Simulation summary

crystal & functional & remark & site-to-site variation (standard deviation) of the +1/-1 defect level [eV] \\
\hline
F occupying the oxygen site in amorphous 5:1:6 In-Ga-Zn oxide & DFT-r2SCAN & a learned potential made the glass; not checked against measurements; some sites trap no further electrons; some of its traps are shallow in r2SCAN, and may ionise in a larger cell & 0.29 \\